Simulation summary

We ran LAK on r2SCAN geometries on a Ga atom (bonded to 4 O; 2.88 Å from the defect) at an O vacancy holding one H (charge +1; as H on metal; the missing O was bonded to 2 In and 1 Ga; nearest metals In at 2.1 Å, In at 2.2 Å, Ga at 2.9 Å, Zn at 3.8 Å and Zn at 4.1 Å) in reduced-density amorphous InGaZnO$_4$ (ρ = 5.53 g cm⁻³) (remark: such values missed their lab check; a learned potential made the glass) and found that its ⁷¹Ga QCC (C_Q) is 28.7 MHz.